compound & system & method & remark & result \\
\hline
elementary step Mo(CH$_2$CHCH$_2$)$_4$* → Mo(CH$_2$CHCH$_2$)$_3$(CH$_2$CHCH)* + H* on NH-covered Mo(110) with 9.1 preadsorbed NH per nm² & 1.75 nm² cell & rev-vdW-DF2 & this method missed its lab check on clean surfaces' barriers; the layer rearranges into a higher form than its reference, and a lower one may exist; the layer has a lower arrangement that the search missed; a lower path may have been missed & E$_{TS}$ − E$_{IS}$, with the adsorbed reactant as initial state 0.91 eV \\
(CH3)2NNH2* → CH3N(CH2)NH2* + H* on Cp-precovered Ru(0001) (1.9 Cp/nm²) & 1.59 nm² cell & RPBE//rev-vdW-DF2 & the reactant is unbound in this method, so this means little & E$_{TS}$ − E$_{IS}$, with the adsorbed reactant as initial state 0.78 eV \\
the reaction Ir(hfac)(CO)2* → Ir(hfac)(CO)* + CO* on Ir(211) precovered with 2.2 Si per nm² & 1.82 nm² cell, hfac: hexafluoroacetylacetonate & RPBE//rev-vdW-DF2 & - & E$_{TS}$ − E$_{IS}$, with the adsorbed reactant as initial state 0.15 eV; TS energy vs. gas-phase reactant -0.67 eV \\